We ran r²SCAN+rVV10 on one H2O molecule on free-standing pristine monolayer InSe (at the transition state for passing through) (remark: bonds of the sheet break open) and found that its pore expansion, average in-plane shift of the nearest In atoms away from the guest is 0.44 angstrom and its pore expansion, average in-plane shift of the nearest Se atoms away from the guest is 1.16 angstrom.

When atomic neon (one atom) on free-standing perfect graphene (at the maximum of the minimum-energy path through the sheet) is calculated with r²SCAN+rVV10 (remark: bonds of the sheet break open), the pore widening, taken as the average in-plane shift of the nearest atoms away from the guest is 0.41 angstrom.

We ran r²SCAN+rVV10 on one He atom on free-standing monolayer h-BN with a four-atom hole (one N and its three neighbours) whose 6 rim atoms each carry one H (at the maximum of the minimum-energy path through the sheet) and found that its pore expansion, average in-plane shift of the nearest H atoms away from the guest is 0.04 angstrom.

We ran rev-vdW-DF2 on one He atom on free-standing pristine monolayer 1H-TaS2 (at the transition state for passing through) and found that its pore expansion, average in-plane shift of the nearest S atoms away from the guest is 0.26 angstrom and its pore expansion, average in-plane shift of the nearest Ta atoms away from the guest is 0.11 angstrom.